When the (11-20) surface of WVNb2C3 in R3m (film 4.6 angstroms in thickness) is calculated with r²SCAN+SOC, the WF is 3.83 eV. We ran DFT-PBEsol on the (100) surface of Au2YMg2 in I4/mmm (film 4.0 angstroms in thickness) and found that its WF is 3.71 eV. We ran HSEsol on the (11-20) surface of Zn2Hg2SeTe3 in P3m1 (film 6.6 angstroms in thickness) and found that its calculated VBM–CBM gap is 2.09 eV. When the H_i^{×} defect in ZrHf2Al4C6 in R-3m (52-atom supercell) is calculated with SG4, the electronic DOS in a window of about ±0.4 eV centered on the Fermi energy is 0.103 states/eV per atom. When the Vac_W^{×} defect (next to 3 S and 3 Se) in a sheet of SnW2S4Se2 (27-atom supercell) is calculated with PBE0@PBE (remark: doubtful), the EA is 4.59 eV. We ran r²SCAN+D3(BJ) on the Vac_Cl^{×} defect in PdRb2Br4Cl2 in I4/mmm (36-atom supercell, elemental reference states) and found that its ΔE_f is 1.39 eV. When the (110) surface of Pt4Rh4V in I4/mmm (film 11.5 angstroms in thickness) is calculated with DFT-HSE06, the WF is 5.14 eV. When the (110) surface of GaPdNb in I4mm (film 6.1 angstroms in thickness) is calculated with DFT-r2SCAN, the surface energy is 1.83 J m⁻². We ran DFT-PBEsol on the Vac_Ni^{×} defect (site 3 of 4) in Ni9TiSb2 in P4/mmm (48-atom supercell) and found that its electronic DOS in a window of about ±0.4 eV centered on the Fermi energy is 0.647 states/eV per atom. When the Sn_Te defect (next to 1 Ti and 2 Zr) in ordered Zr0.5Ti0.5Te2 in P2/m (1 of 16 replaced) is calculated with r²SCAN+D3(BJ), the cell parameter a is 6.598 angstrom, the unit cell dimension b is 3.840 angstrom, the unit-cell parameter c is 6.681 angstrom, the ⟨d_NN⟩ (dopant site, 3-fold coordination) is 3.045 angstrom and the change in cell volume per atom is -2.352 %. When the (100) surface of IrBa2O4 in I4/mmm (film 10.0 angstroms in thickness) is calculated with HSE03 (remark: doubtful: it includes the strain energy of another functional's geometry), the surface energy is 0.97 J m⁻². When Nb3SiN in Cmcm is calculated with HSE12s (remark: doubtful: the average over energy may be far from the value at the Fermi level itself, and can even change the other way), the electronic DOS in a window of about ±0.4 eV centered on the Fermi energy is 0.349 states/eV per atom. When Co7Rh6Ir in P3m1 is calculated with DFT-r2SCAN, the electronic DOS in a window of about ±0.4 eV centered on the Fermi energy is 1.016 states/eV per atom, the spin polarization ratio near the Fermi energy is -18.63 % and the highest spin magnetic moment among all atomic sites is 2.100 μ_B. When WUC2 in Pnma is calculated with PET-OMat-S (machine-learned potential), the heat of formation is -0.39 eV/atom. When Ga2Sr5 in C2/c is calculated with DFT-PBEsol, the calculated VBM–CBM gap is 0.00 eV. We ran SevenNet-0 (machine-learned potential) on the Zn_S^{×} defect (site 4 of 4) in Zn3Mg2S4Se in Imm2 (30-atom supercell, elemental reference states) and found that its ΔE_f is 3.75 eV. When the Au_Ti^{×} defect in Au3Pd4Ti in I4/mmm (32-atom supercell, elemental reference states) is calculated with optPBE-vdW (remark: doubtful: it includes the strain energy of another functional's geometry), the ΔE_f is 1.82 eV. When Ta5HfN6 in P-3m1 is calculated with r²SCAN+D3(BJ)-ATM, the electronic DOS in a window of about ±0.4 eV centered on the Fermi energy is 0.292 states/eV per atom. We ran DFT-HSE06 on the (100) surface of SnGeSi4 in I-4m2 (6.0 Å film, hydrogen-capped) and found that its VBM depth below vacuum is 4.88 eV. We ran DFT-PBEsol on AlCo3WTi2Ge2 in Pm and found that its mean interatomic distance between germanium and its 9 nearest neighbouring atoms is 2.477 angstrom and its mean interatomic distance between aluminum and its 9 nearest neighbouring atoms is 2.527 angstrom. We ran DFT-r2SCAN on the (010) surface of Pt5Ta in Cmmm (film 17.7 angstroms in thickness) and found that its electronic DOS in a window of about ±0.2 eV centered on the Fermi energy is 0.676 states/eV per atom. When the Pt_Ir defect (14-fold site) in Ir5Sc2P2 in P4/mmm (1 of 20 replaced) is calculated with DFT-r2SCAN, the cell parameter a is 4.013 angstrom, the unit-cell parameter c is 8.425 angstrom, the ⟨d_NN⟩ (dopant site, 14-fold coordination) is 2.887 angstrom and the change in cell volume per atom is 0.259 %. We ran DFT-PBEsol on Pt2Ca2SiGe5 in Amm2 and found that its mean atomic volume is 19.2 Å³/atom. When a (101) film of BaCo2Si2 (about 11 Å thick (on the ordered crystal's own axes)) is calculated with DFT-HSE06, the WF is 4.04 eV.